{"compound": "GePTe₃", "space_group": "R3̄", "method": "MACE-MPA-0+D3(BJ) (machine-learned potential)", "incompressibility [GPa]": 31}
{"compound": "CuNaSe", "space_group": "P6₃/mmc", "method": "PET-OMAD-S (machine-learned potential)", "incompressibility [GPa]": 42}
{"compound": "ZnB₂SiO₆", "space_group": "R3̄", "method": "CHGNet 0.3.0 (machine-learned potential)", "incompressibility [GPa]": 192}
{"compound": "SnCo₂Sc", "space_group": "Pm3̄m", "method": "r2SCAN meta-GGA", "remark": "doubtful", "incompressibility [GPa]": 124}
{"compound": "Co₅Ge₃", "space_group": "Cmmm", "method": "PET-OMat-S (machine-learned potential)", "incompressibility [GPa]": 181}
{"compound": "KH2OCl", "space_group": "Pmma", "method": "DFT (PBEsol)", "incompressibility [GPa]": 18}
{"compound": "KHSO₃", "space_group": "P1̄", "method": "MACE-MPA-0 (machine-learned potential)", "incompressibility [GPa]": 17}
{"compound": "LiLuNiGe", "space_group": "F-43m", "method": "r2SCAN meta-GGA", "incompressibility [GPa]": 106}
{"compound": "C₄H₁₂Cl₂CuN₂₀", "space_group": "P4nc", "method": "r2SCAN+D3(BJ)", "incompressibility [GPa]": 22}
{"compound": "MgLa4Ag2Zn", "space_group": "R-3m", "method": "HSE06 hybrid DFT", "incompressibility [GPa]": 44}
{"compound": "Al₃CuP₂S₂", "space_group": "P4̄m2", "method": "PBEsol+U+SOC", "incompressibility [GPa]": 85}
{"compound": "Li2SnF6", "space_group": "P-31m", "method": "DFT (PBEsol)", "incompressibility [GPa]": 62}